[r2SCAN on HSE06 geometries] InGaZnO4 in P2/m, Pt on Ga's site, Ga and Zn ordered in rows, charge 0, spin 1/2, about Cs symmetry, nucleus: Zn with 4 O at 1.98 to 2.01 Å, 3.11 Å from the atom with the most spin, mean of 2 alike: CQ(⁶⁷Zn) = 6.37 MHz, Voronoi atomic spin population ρ = 0.014 electrons
[HISS] interstitial hydrogen in amorphous indium zinc oxide (In:Zn = 1:3), mean over sites (remark: a learned potential made the glass; not checked against measurements; some of its traps are shallow in r2SCAN, and may ionise in a larger cell): E(OH beside 2 trapped e⁻) − E(hydride) at charge -1 = 0.06 eV
[PBE0-D3(BJ)//ωB97X-D3(BJ)] gaseous SiH3(OAc), name: (acetato)silane (remark: not checked against measurements): vertical ionization energy = 10.51 eV, adiabatic ionisation energy (cation relaxes to weakly associated fragments) = 9.70 eV
[r2SCAN on r2SCAN+rVV10 geometries] p(2×2)-O/Ir(111) (0.25 ML, fcc hollow), surface Ir atom (bonded to 9 Ir, and to C of the adsorbate; 1.2 Å below the adsorbate-free surface's top heavy atom) beside intact adsorbed hexafluoroacetylacetone (enol), coverage 0.98 per nm² (remark: a bond of the surface opens): initial-state Bader charge of Ir (no core hole) = 0.08 e, Bader charge on Ir in the core-hole state, including the charge of the hole = -0.10 e